Computed values

Compound; Space group; Functional; Remark; Enthalpy of formation [eV per atom]
MnFe5Co2; I4/mmm; WC; doubtful: it includes the strain energy of another functional's geometry; 0.04